Calculated properties

* Fe3Al13 (R3c), (11-20) surface, ending in half a plane of Al over 2 Al: r2SCAN meta-GGA mean tensile surface stress (τ11 + τ22)/2 3.0 N/m
* BaW2TeO9 (P2_1), (0 0 1)-oriented surface, terminated by Ba over O: r2SCAN meta-GGA mean tensile surface stress (τ11 + τ22)/2 0.3 N/m
* BaLaPt2Zn2 (P-3m1), (0001)-oriented surface, terminated by a half layer of Ba over Zn: r2SCAN meta-GGA mean tensile surface stress (τ11 + τ22)/2 0.5 N/m
* SrPdGe3 (I4mm), (1 0 0)-oriented surface, terminated by SrPdGe3 over SrPdGe3: r2SCAN meta-GGA mean tensile surface stress (τ11 + τ22)/2 1.4 N/m